Calculated properties

| Compound | Symmetry | Case | Theory | Remark | Result |
|---|---|---|---|---|---|
| tetragonal As1 Ba1 F1 Hg1 | P4/nmm, No. 129 | under an applied pressure of 4.5 GPa | vdW-DF3-opt2 | - | volume 21.3 Å³/atom |
| trigonal C3 Ge7 Si2 | P3m1, No. 156 | - | HSE06 | doubtful: it includes the strain energy of another functional's geometry | formation energy 0.53 eV/atom |
| Ir2HgGa | Fm-3m | - | LDA | - | bulk modulus 239 GPa |
| LiAgIn2Se4 | I-4 | - | PBEsol | - | mean electron effective mass 0.11 m_e |
| hexagonal Au1 Mg1 Sb1 | P63/mmc, No. 194 | - | LDA (VWN) | - | density of states within about 0.2 eV of the Fermi level 0.275 states/eV per atom |
| tetragonal As1 Cu2 P1 Zr8 | P4/m, No. 83 | under an applied pressure of 10 GPa | r2SCAN | - | volume 17.9 Å³/atom |
| HfVSb | I4/mmm | - | HSE06 | - | volume 19.0 Å³/atom |
| hexagonal P1 Sb1 Ti2 | P63/mmc, No. 194 | under uniaxial strain of +1% in the [11-20] direction | PET-OMat-S (machine-learned potential) | - | energy relative to the unstrained cell 0.813 meV/atom; uniaxial stress, positive in tension 1.403 GPa |
| trigonal Ba1 K2 Mn1 O8 V2 | P-3m1, No. 164 | (11-20) biaxial strain, ε = -2% | mBJ | - | largest spin moment on one atom 4.439 μB |
| tetragonal Co4 Fe1 In5 | P4/mmm, No. 123 | [110] axis strained by +1.6%, remaining dimensions unchanged | PBEsol+DMFT | - | computed band gap 0.00 eV |
| orthorhombic Ni1 Pd2 | Pnma, No. 62 | spin-polarized, FM | PBEsol | doubtful | net magnetic moment 0.46 μB/atom |
| hexagonal As1 S1 | P63/mmc, No. 194 | under an applied pressure of 4.5 GPa | r²SCAN+D3(BJ) | doubtful | mean Fermi velocity 9.853 10⁵ m/s |